Simulation summary

When InSb (F-43m) with Ge on 6.25% of the Sb sites (9.0×10²⁰ cm⁻³) (periodic array of neutral dopants, at the undoped r2SCAN+rVV10 lattice, no spin-orbit coupling) is calculated with HSE06 on r2SCAN geometries (remark: not checked against measurements), the E_V − E_F (undoped host with the same number of holes in jellium) is 0.316 eV.

We ran transition-state theory with Eckart tunneling on PW6B95-D3(BJ)//ωB97X-D3(BJ) on the gas-phase conversion of Ta(CH3O)3F2 to Ta(CH3O)4F via protonolysis by CH3OH with release of HF (remark: the same calculation in ωB97M-V missed its lab check on rates; a lower saddle may exist) and found that its base-10 logarithm of the limiting high-pressure rate constant k_∞ in cm³ molecule⁻¹ s⁻¹ at 100 °C is -16.6, its base-10 logarithm of the limiting high-pressure rate constant k_∞ in cm³ molecule⁻¹ s⁻¹ at 200 °C is -16.3, its base-10 logarithm of the limiting high-pressure rate constant k_∞ in cm³ molecule⁻¹ s⁻¹ at 300 °C is -16.0 and its base-10 logarithm of the limiting high-pressure rate constant k_∞ in cm³ molecule⁻¹ s⁻¹ at 400 °C is -15.8.

When the equilibrium [Sb(OH)6]⁻ + C4H6O6 ⇌ [Sb(C4H4O6)(OH)4]⁻ + 2 H2O in aqueous solution (ligand, in any protonation state: L-tartrate) is calculated with PBE0-D3(BJ)/SMD//B3LYP-D4 with no outer waters (remark: not checked against measurements, and ωB97M-V/SMD's mean absolute error on binding constants is 9.3 log units), the decadic logarithm of K_eq at 25 °C is 10.0.

We ran rev-vdW-DF2//r2SCAN+rVV10 on the etch step *W + *OH + HBr(g) → *W-Br + H2O(g) (HBr turning OH into H2O; once the site has reacted with 1 HBr) on O-precovered W(110) (θ_O = 0.5 ML, threefold hollow, 2×1) (1.13 nm² surface cell) (remark: not checked against measurements; other bonds change too) and found that its ΔE_rxn (separated reactants → separated products) is -0.57 eV, its ΔE_rxn (separated reactants → separated products, most favourable site found) is -0.61 eV, its energy of reaction from the isolated reactants to the adsorbed products, without desorption is -1.15 eV and its desorption energy of the product molecule is 0.59 eV.

We ran DD-r2SCAN on Hg on Ti's site in rutile TiO2 (P42/mnm) (net spin 1 μB at charge -1 and 0 μB at charge -2) (remark: one charge is never the lowest (negative U); depends on the cell's size) and found that its double acceptor level (-/2-) above E_v is 0.83 eV and its double acceptor level (-/2-) below E_c is 2.64 eV.

We ran r2SCAN with semicore states on an In atom (bonded to 6 O at 2.03 to 2.42 Å) in amorphous oxide with a metal composition of In:Ga:Zn = 2:1:1 (quenched sample no. 8, free of defects) (remark: such values missed their lab check, which had only other elements; a learned potential made the glass; the sign means little, as η is near 1) and found that its ¹¹⁵In NMR quadrupolar coupling parameter C_Q is 364 MHz.

When hydrolysis of B-N in B(NH2)(OH)-NHB(NH2)2 (boron nitride cluster model) by H2O, H3PO4-assisted, in aqueous solution (3 additional explicit H₂O, etchant at 1 mol L⁻¹, associative reaction path) is calculated with LC-ωPBE-D3(BJ)/SMD//B3LYP-D4 (remark: this method missed its lab check; in ωB97M-V/SMD it lies below a neighboring minimum, so is no barrier from that side), the Gibbs free energy of the second transition state (H transfer) relative to the separated reactants at 25 °C is -15.1 kJ mol⁻¹.

We ran PBEsol on HSE06 geometries on the fluorine–molybdenum complex (F_i–Mo_In) in bixbyite In2O3 (charge 0, spin 1, on the In site with 6 O at a mean 2.19 Å, about C1 symmetry, nucleus: In with 6 O at 2.17 to 2.22 Å, 3.39 Å from the atom with the most spin) (remark: the isotropic part lacks core polarization) and found that its Fermi contact hyperfine parameter a of ¹¹⁵In is 172 MHz and its axial component of the ¹¹⁵In hyperfine tensor, (A∥ − a_iso)/2 is 1.75 MHz.